Simulation summary

| Compound | System | Method | Remark | Segregation energy from a substitutional site in bulk CoSi2 (negative if bound) [eV] |
|---|---|---|---|---|
| Cl-for-Co substitution at the fluorite CoSi2 Σ3 (112)[1-10] STGB | Co substitutional site, 1.2 Å off the boundary plane, 1 solute/1.04 nm² | DFT-r2SCAN | not checked against measurements | 0.05 |